We ran r²SCAN on the bismuth gallium chromium oxide BiGaCrO<sub>6</sub> (space group #102) and found that its rms displacement at 298 K (O, c) is 0.068 Å and its rms displacement at 298 K (O, perpendicular to c) is 0.080 Å. When the cobalt nickel silicide CoNiSi<sub>4</sub> (space group #123) is calculated with r²SCAN, the rms displacement at 298 K (Co, c) is 0.061 Å, the rms displacement at 298 K (Co, perpendicular to c) is 0.058 Å, the rms displacement at 298 K (Ni, c) is 0.061 Å, the rms displacement at 298 K (Ni, perpendicular to c) is 0.064 Å, the rms displacement at 298 K (Si, c) is 0.065 Å and the rms displacement at 298 K (Si, perpendicular to c) is 0.065 Å. We ran r²SCAN on BaMg2S3 (space group Immm) and found that its rms displacement at 298 K (S, a) is 0.105 Å, its rms displacement at 298 K (S, b) is 0.092 Å and its rms displacement at 298 K (S, c) is 0.094 Å. When AgCuO<sub>4</sub>P (space group #14) is calculated with r²SCAN, the rms displacement at 298 K (Ag, a) is 0.111 Å, the rms displacement at 298 K (Ag, b) is 0.137 Å, the rms displacement at 298 K (Ag, c) is 0.119 Å, the rms displacement at 298 K (Cu, a) is 0.112 Å, the rms displacement at 298 K (Cu, b) is 0.079 Å and the rms displacement at 298 K (Cu, c) is 0.107 Å. When the Mg-Hf-Ni-Bi compound MgHfNi<sub>2</sub>Bi<sub>2</sub> (space group #122) is calculated with r²SCAN, the rms displacement at 298 K (Bi, c) is 0.071 Å and the rms displacement at 298 K (Bi, perpendicular to c) is 0.072 Å. When the dysprosium rhenium oxide Dy<sub>3</sub>ReO<sub>7</sub> (space group #20) is calculated with r²SCAN, the rms displacement at 298 K (Dy, a) is 0.070 Å, the rms displacement at 298 K (Dy, b) is 0.067 Å, the rms displacement at 298 K (Dy, c) is 0.063 Å, the rms displacement at 298 K (Re, a) is 0.060 Å, the rms displacement at 298 K (Re, b) is 0.053 Å and the rms displacement at 298 K (Re, c) is 0.049 Å. When the radium niobium oxide RaNb<sub>2</sub>O<sub>6</sub> (space group #14) is calculated with r²SCAN, the rms displacement at 298 K (O, a) is 0.091 Å, the rms displacement at 298 K (O, b) is 0.090 Å and the rms displacement at 298 K (O, c) is 0.097 Å. When the barium strontium aluminum oxide BaSrAl<sub>4</sub>O<sub>8</sub> (space group #44) is calculated with r²SCAN, the rms displacement at 298 K (Ba, a) is 0.089 Å, the rms displacement at 298 K (Ba, b) is 0.088 Å, the rms displacement at 298 K (Ba, c) is 0.119 Å, the rms displacement at 298 K (Sr, a) is 0.082 Å, the rms displacement at 298 K (Sr, b) is 0.080 Å and the rms displacement at 298 K (Sr, c) is 0.083 Å. When the cesium potassium ruthenium oxide Cs<sub>2</sub>K<sub>2</sub>RuO<sub>4</sub> (space group #12) is calculated with r²SCAN, the rms displacement at 298 K (Cs, a) is 0.125 Å, the rms displacement at 298 K (Cs, b) is 0.129 Å, the rms displacement at 298 K (Cs, c) is 0.135 Å, the rms displacement at 298 K (K, a) is 0.163 Å, the rms displacement at 298 K (K, b) is 0.131 Å and the rms displacement at 298 K (K, c) is 0.140 Å. We ran r2SCAN+U on RbMnF<sub>4</sub>·H<sub>2</sub>O (space group #15) and found that its rms displacement at 298 K (O, a) is 0.139 Å, its rms displacement at 298 K (O, b) is 0.177 Å, its rms displacement at 298 K (O, c) is 0.150 Å, its rms displacement at 298 K (H, a) is 0.184 Å, its rms displacement at 298 K (H, b) is 0.222 Å and its rms displacement at 298 K (H, c) is 0.197 Å. We ran r²SCAN on Sc2Se3 (space group C2/m) and found that its rms displacement at 298 K (Sc, a) is 0.091 Å, its rms displacement at 298 K (Sc, b) is 0.089 Å, its rms displacement at 298 K (Sc, c) is 0.097 Å, its rms displacement at 298 K (Se, a) is 0.088 Å, its rms displacement at 298 K (Se, b) is 0.088 Å and its rms displacement at 298 K (Se, c) is 0.089 Å. When Bi<sub>2</sub>BrHoO<sub>4</sub> (space group #123) is calculated with r²SCAN, the rms displacement at 298 K (Ho, c) is 0.087 Å, the rms displacement at 298 K (Ho, perpendicular to c) is 0.069 Å, the rms displacement at 298 K (Bi, c) is 0.077 Å, the rms displacement at 298 K (Bi, perpendicular to c) is 0.073 Å, the rms displacement at 298 K (O, c) is 0.094 Å and the rms displacement at 298 K (O, perpendicular to c) is 0.079 Å. When the cobalt indium gallium oxide CoInGaO<sub>4</sub> (space group #74) is calculated with r2SCAN+U, the rms displacement at 298 K (Ga, a) is 0.061 Å, the rms displacement at 298 K (Ga, b) is 0.065 Å, the rms displacement at 298 K (Ga, c) is 0.063 Å, the rms displacement at 298 K (O, a) is 0.073 Å, the rms displacement at 298 K (O, b) is 0.073 Å and the rms displacement at 298 K (O, c) is 0.073 Å. We ran r²SCAN on Ca2MnAs2 (space group Cmc21) and found that its rms displacement at 298 K (Ca, a) is 0.099 Å, its rms displacement at 298 K (Ca, b) is 0.108 Å, its rms displacement at 298 K (Ca, c) is 0.111 Å, its rms displacement at 298 K (Mn, a) is 0.090 Å, its rms displacement at 298 K (Mn, b) is 0.099 Å and its rms displacement at 298 K (Mn, c) is 0.104 Å. When the barium strontium zirconium oxide BaSr<sub>3</sub>Zr<sub>4</sub>O<sub>12</sub> (space group #6) is calculated with r²SCAN, the rms displacement at 298 K (Ba, a) is 0.076 Å, the rms displacement at 298 K (Ba, b) is 0.075 Å, the rms displacement at 298 K (Ba, c) is 0.079 Å, the rms displacement at 298 K (Sr, a) is 0.088 Å, the rms displacement at 298 K (Sr, b) is 0.093 Å and the rms displacement at 298 K (Sr, c) is 0.096 Å. When CaO<sub>10</sub>S<sub>3</sub> (space group #14) is calculated with r²SCAN, the rms displacement at 298 K (Ca, a) is 0.103 Å, the rms displacement at 298 K (Ca, b) is 0.108 Å, the rms displacement at 298 K (Ca, c) is 0.103 Å, the rms displacement at 298 K (S, a) is 0.104 Å, the rms displacement at 298 K (S, b) is 0.102 Å and the rms displacement at 298 K (S, c) is 0.103 Å. When C7H3N2NaO6 (space group P3121) is calculated with r2SCAN+rVV10, the rms displacement at 298 K (N, c) is 0.160 Å, the rms displacement at 298 K (N, perpendicular to c) is 0.166 Å, the rms displacement at 298 K (H, c) is 0.208 Å and the rms displacement at 298 K (H, perpendicular to c) is 0.202 Å. We ran r2SCAN+rVV10 on Sr2OI2 (space group Ibam) and found that its rms displacement at 298 K (Sr, a) is 0.153 Å, its rms displacement at 298 K (Sr, b) is 0.129 Å, its rms displacement at 298 K (Sr, c) is 0.112 Å, its rms displacement at 298 K (O, a) is 0.135 Å, its rms displacement at 298 K (O, b) is 0.131 Å and its rms displacement at 298 K (O, c) is 0.102 Å. When C6H12Li2O12S2 (space group P-1) is calculated with r2SCAN+rVV10, the rms displacement at 298 K (C, a) is 0.111 Å, the rms displacement at 298 K (C, b) is 0.104 Å, the rms displacement at 298 K (C, c) is 0.106 Å, the rms displacement at 298 K (O, a) is 0.138 Å, the rms displacement at 298 K (O, b) is 0.133 Å and the rms displacement at 298 K (O, c) is 0.130 Å. When the strontium gold telluride SrAu<sub>2</sub>Te<sub>2</sub> (space group #164) is calculated with r2SCAN+rVV10, the rms displacement at 298 K (Sr, c) is 0.114 Å, the rms displacement at 298 K (Sr, perpendicular to c) is 0.114 Å, the rms displacement at 298 K (Au, c) is 0.171 Å, the rms displacement at 298 K (Au, perpendicular to c) is 0.129 Å, the rms displacement at 298 K (Te, c) is 0.160 Å and the rms displacement at 298 K (Te, perpendicular to c) is 0.108 Å. When pyrophyllite dehydroxylate (Al<sub>2</sub>O<sub>11</sub>Si<sub>4</sub>) is calculated with r2SCAN+rVV10, the rms displacement at 298 K (Al, a) is 0.073 Å, the rms displacement at 298 K (Al, b) is 0.070 Å, the rms displacement at 298 K (Al, c) is 0.079 Å, the rms displacement at 298 K (Si, a) is 0.073 Å, the rms displacement at 298 K (Si, b) is 0.070 Å and the rms displacement at 298 K (Si, c) is 0.074 Å. When BaFe2(P2O7)F2 (space group Pmmn) is calculated with r2SCAN+U, the rms displacement at 298 K (Ba, a) is 0.079 Å, the rms displacement at 298 K (Ba, b) is 0.098 Å, the rms displacement at 298 K (Ba, c) is 0.109 Å, the rms displacement at 298 K (Fe, a) is 0.082 Å, the rms displacement at 298 K (Fe, b) is 0.091 Å and the rms displacement at 298 K (Fe, c) is 0.086 Å. When DyK<sub>3</sub>O<sub>7</sub>Si<sub>2</sub> (space group #193) is calculated with r²SCAN, the rms displacement at 298 K (O, c) is 0.108 Å and the rms displacement at 298 K (O, perpendicular to c) is 0.109 Å. When the rubidium scandium oxide RbScO<sub>2</sub> (space group #166) is calculated with r²SCAN, the rms displacement at 298 K (Rb, c) is 0.098 Å, the rms displacement at 298 K (Rb, perpendicular to c) is 0.089 Å, the rms displacement at 298 K (Sc, c) is 0.071 Å, the rms displacement at 298 K (Sc, perpendicular to c) is 0.065 Å, the rms displacement at 298 K (O, c) is 0.077 Å and the rms displacement at 298 K (O, perpendicular to c) is 0.075 Å. When Ba<sub>3</sub>GeO<sub>5</sub> (space group #130) is calculated with r²SCAN, the rms displacement at 298 K (Ba, c) is 0.096 Å, the rms displacement at 298 K (Ba, perpendicular to c) is 0.094 Å, the rms displacement at 298 K (Ge, c) is 0.067 Å, the rms displacement at 298 K (Ge, perpendicular to c) is 0.081 Å, the rms displacement at 298 K (O, c) is 0.115 Å and the rms displacement at 298 K (O, perpendicular to c) is 0.123 Å. We ran r²SCAN on As<sub>2</sub>BaCu<sub>2</sub>O<sub>8</sub> (space group #14) and found that its rms displacement at 298 K (As, a) is 0.078 Å, its rms displacement at 298 K (As, b) is 0.080 Å, its rms displacement at 298 K (As, c) is 0.075 Å, its rms displacement at 298 K (O, a) is 0.113 Å, its rms displacement at 298 K (O, b) is 0.118 Å and its rms displacement at 298 K (O, c) is 0.093 Å. We ran r²SCAN on YAg2 (space group I4/mmm) and found that its rms displacement at 298 K (Y, c) is 0.088 Å, its rms displacement at 298 K (Y, perpendicular to c) is 0.089 Å, its rms displacement at 298 K (Ag, c) is 0.096 Å and its rms displacement at 298 K (Ag, perpendicular to c) is 0.115 Å. We ran r²SCAN on kappa-phase CoMo<sub>4</sub>Zr<sub>9</sub> and found that its rms displacement at 298 K (Zr, c) is 0.084 Å, its rms displacement at 298 K (Zr, perpendicular to c) is 0.079 Å, its rms displacement at 298 K (Mo, c) is 0.073 Å, its rms displacement at 298 K (Mo, perpendicular to c) is 0.071 Å, its rms displacement at 298 K (Co, c) is 0.079 Å and its rms displacement at 298 K (Co, perpendicular to c) is 0.090 Å. We ran r²SCAN on Ca<sub>3</sub>Li<sub>4</sub>N<sub>6</sub>Si<sub>2</sub> (space group #12) and found that its rms displacement at 298 K (Li, a) is 0.102 Å, its rms displacement at 298 K (Li, b) is 0.102 Å, its rms displacement at 298 K (Li, c) is 0.096 Å, its rms displacement at 298 K (Ca, a) is 0.090 Å, its rms displacement at 298 K (Ca, b) is 0.096 Å and its rms displacement at 298 K (Ca, c) is 0.092 Å. When BMnO<sub>3</sub> (space group #15) is calculated with r2SCAN+U, the rms displacement at 298 K (O, a) is 0.072 Å, the rms displacement at 298 K (O, b) is 0.065 Å and the rms displacement at 298 K (O, c) is 0.085 Å. We ran r2SCAN+U on the barium iron fluoride BaFeF<sub>4</sub> (space group #36) and found that its rms displacement at 298 K (Ba, a) is 0.084 Å, its rms displacement at 298 K (Ba, b) is 0.132 Å, its rms displacement at 298 K (Ba, c) is 0.120 Å, its rms displacement at 298 K (Fe, a) is 0.085 Å, its rms displacement at 298 K (Fe, b) is 0.091 Å and its rms displacement at 298 K (Fe, c) is 0.099 Å. When hexagonal Gd3ZnAlS7 (space group P6_3) is calculated with r²SCAN, the rms displacement at 298 K (Gd, c) is 0.096 Å, the rms displacement at 298 K (Gd, perpendicular to c) is 0.093 Å, the rms displacement at 298 K (Zn, c) is 0.160 Å, the rms displacement at 298 K (Zn, perpendicular to c) is 0.101 Å, the rms displacement at 298 K (Al, c) is 0.080 Å and the rms displacement at 298 K (Al, perpendicular to c) is 0.093 Å.